First-principles data

AuLaO2 (#166) (at 12 GPa) was studied in HISS, where its calculated smallest direct gap equals 3.972 eV.
Within DSH, Ga2InP3 (#36) (-1.2% biaxial strain parallel to (100)) is found to have a calculated smallest direct gap of 2.175 eV.
Within r2SCAN50, pseudowollastonite-type strontium metasilicate (+0.8% biaxial strain parallel to (100)) is found to have a calculated smallest direct gap of 9.657 eV.
ordered GaSe0.5S0.5 (#8) was studied in HSE06+D3(BJ), where its calculated smallest direct gap equals 2.653 eV.